According to rev-vdW-DF2, an ordered monolayer of the phosphonic acid C4H11O3P (R-PO(OH)2 → RPO3H* + ½ H2, R = butyl) on uncoated TiN(100) substrate (3.2 molecules/nm², 2 per cell) (remark: this kind of calculation missed its lab check; such changes were mostly too negative) has a ΔΦ of 0.36 eV.
According to HSE, a missing O atom (VO) in ZnO (minimum-energy configuration at every charge state) (remark: not checked against measurements) has a lowest principal value of the force dipole tensor at defect charge q = 0 (positive when it dilates the crystal) of -7.2 eV, an intermediate eigenvalue of the elastic dipole tensor in charge state 0 (positive for lattice expansion) of -7.2 eV and a largest eigenvalue of the defect force-dipole tensor at charge 0 (positive when the defect expands the lattice) of -6.8 eV.
According to ωB97M-V//r²SCAN+rVV10, the reaction O-H* + B2H6 → O-B2H5* + H2 on a-HfO$_2$ with a surface OH coverage of 6.7 per nm² (in-plane cell area 1.19 nm²) (remark: r2SCAN+rVV10 missed its lab check on barriers; a lower path may exist; one patch of a glass that a learned potential made; other bonds change too) has an E$_a$ from the adsorbed state of 1.13 eV, an apparent barrier (transition state vs. separated reactants) of 0.50 eV and a greatest barrier out of a local minimum on the reaction path of 1.34 eV.
According to r²SCAN with HSE06 band edges, Bi incorporated on the La sublattice (BiLa) in hexagonal La$_2$O$_3$ in P$\bar{3}$m1, No. 164 (chemical potentials referenced to the elemental phases) (remark: not checked against measurements) has a defect formation energy E^f for a mid-gap Fermi level of 5.98 eV and a most stable charge state with the Fermi level at midgap of 0.00 e.